Simulation summary

One Cl atom captured by the Al monovacancy in cubic platinum dialuminide (PtAl2) (#225) (Cl with 4 Pt and 6 Al neighbors) was studied in DFT-r2SCAN, where its vibrational energy ħω of Cl in the fixed host (lowest of three modes) equals 17 meV, its vibrational energy ħω of Cl in the fixed host (middle of three modes) equals 17 meV and its vibrational energy ħω of Cl in the fixed host (highest of three modes) equals 17 meV.
Cl in an interstitial position (Cl_i) in hexagonal tantalum(III) nitride (TaN) (#189) (competing low-energy geometry, Cl_N plus the kicked-out N in an off-lattice position, Cl coordination: 5 Ta + 6 N, d(Cl–nearest ideal N site) = 0.16 Å) was studied in DFT-r2SCAN, where its vibrational energy ħω of Cl in the fixed host (lowest of three modes) equals 48 meV, its vibrational energy ħω of Cl in the fixed host (middle of three modes) equals 52 meV and its vibrational energy ħω of Cl in the fixed host (highest of three modes) equals 60 meV.